Compound & Symmetry & System & Method & Result \\
\hline
KScTi2O6 & Imm2 & on the lattice of KScHf2O6 & PBEsol+DMFT & maximum dynamically screened moment of a d shell in the paramagnetic state 0.000 μB; largest equal-time local magnetic moment of any d shell 1.174 μB \\
Ca1 In3 & Pm3̄m & - & GGA-PBEsol & heat of formation -0.4 eV atom⁻¹ \\
Pb5 S4 Te1 & C2/m & - & HSEsol & theoretical bandgap energy 0.7 eV \\
Pd1 Rh2 Zn3 & P4/mmm & (100)-plane biaxial strain: +0.5% & r²SCAN & theoretical bandgap energy 0.0 eV \\